Simulation summary

Q: What does r2SCAN+rVV10 shifted to the HSE06 gap give for C18H14Cl2OTi (space group P-1, #2)?
A: The RI (long-wavelength limit) is 1.86, the electronic dielectric constant is 3.45, the refractive index n (λ = 589 nm) is 1.93, the zero-frequency electronic birefringence Δn(0) is 0.138, the birefringence value (Δn) at λ = 589 nm is 0.179 and the ν_d is 15.

Task: estimate the r2SCAN+rVV10 result for SnCu2Te3 (space group Cc, #9).
Answer: 3d-projected local density of states at the Fermi level per eV per copper atom 0.036, 5s-projected local density of states at the Fermi level per eV per tin atom 0.027, 5p-projected local density of states at the Fermi level per eV per tin atom 0.007, 5s-projected local density of states at the Fermi level per eV per tellurium atom 0.002 and 5p-projected local density of states at the Fermi level per eV per tellurium atom 0.066

Task: estimate the r²SCAN result for Ir4SrP3 (space group P4/mmm, #123).
Answer: perceptual lightness L* 75, a* 0.00, CIELAB b* (+ yellow, − blue) 1 and chroma (C*_ab) 1

Task: estimate the r2SCAN+U result for RuMn3Sr6O14 (space group Amm2, #38).
Answer: mean Bader atomic volume of strontium 15.8 Å³, mean Bader atomic volume of manganese 6.8 Å³, mean Bader atomic volume of ruthenium 9.4 Å³ and mean Bader atomic volume of oxygen 12.6 Å³

Task: estimate the r2SCAN+rVV10 result for UDy3Rb3S8 (space group R-3m, #166).
Answer: heat of formation -2.10 eV per atom

Q: What does r²SCAN give for SnTlLiF4 (space group P21/m, #11)?
A: The hole effective mass along [010] is 0.74 m_e, the m_h* along c is 2.4 m_e and the effective mass of holes normal to the (100) plane is 9.4 m_e.

Task: estimate the r²SCAN result for Ti4C2O (space group C2/m, #12).
Answer: elastic stiffness constant C46 -31.3 GPa

Task: estimate the r²SCAN result for Al2Co3Y (space group P6/mmm, #191).
Answer: V/N 14.9 Å3/atom

Task: estimate the r2SCAN+U+rVV10 result for TcMnBr6 (space group P-31m, #162).
Answer: mean Bader atomic volume of manganese 11.8 Å³, mean Bader atomic volume of technetium 13.7 Å³ and mean Bader atomic volume of bromine 34.5 Å³

Task: estimate the r²SCAN result for Ru2USi2 (space group I4/mmm, #139).
Answer: perceptual lightness L* 77, a* -3, CIELAB b* (+ yellow, − blue) 4 and chroma (C*_ab) 4

Q: What does r²SCAN give for Sn2PtMg2 (space group C2/m, #12)?
A: The incompressibility is 58 GPa.

Task: estimate the r²SCAN result for Ti3NTe (space group Cmcm, #63).
Answer: μ_0M 0.056 T and Fermi-level spin polarization -16 %